At the B3LYP-D4/C-PCM with 12 explicit outer waters level, the aqueous [MoOF3(OH)(H2O)] complex (six-coordinate octahedral, total spin 0) (remark: a species often fell apart among outer waters) shows a mean Mo–F bond distance of 1.904 Å, a mean Mo–oxo bond distance of 1.674 Å, an average Mo–O distance to the hydroxo ligands of 1.825 Å, a ⟨r(Mo–OH2)⟩ of 2.314 Å, a number of solute–outer water hydrogen bonds with the solute as donor of 3 and a total number of HBs accepted from the outer solvating waters of 2.
According to B3LYP-D4/C-PCM with 12 explicit outer waters, the aqueous [MoF3(OH)(H2O)2] complex (octahedral coordination, spin triplet) has a mean Mo–F bond distance of 1.976 Å, an average Mo–O distance to the hydroxo ligands of 1.879 Å, a ⟨r(Mo–OH2)⟩ of 2.165 Å, a number of solute–outer water hydrogen bonds with the solute as donor of 5 and a total number of HBs accepted from the outer solvating waters of 4.